At the r2SCAN level, InGaPAs (No. 160) (+0.75% [0001] uniaxial strain) (remark: without LO-TO splitting) shows a top zone-centre optical mode of 320 cm^-1. At the PW91 level, a nanosheet of indium telluride InTe (+1% equibiaxial in-plane strain) (remark: without LO-TO splitting) shows a top zone-centre optical mode of 194 cm^-1. According to PET-MAD-S 1.6 (machine-learned potential), Ga2AsN3 (No. 146) (remark: without LO-TO splitting) has a top zone-centre optical mode of 653 cm^-1. According to r2SCAN, a nanosheet of CaH2O2 (remark: without LO-TO splitting) has a top zone-centre optical mode of 3878 cm^-1.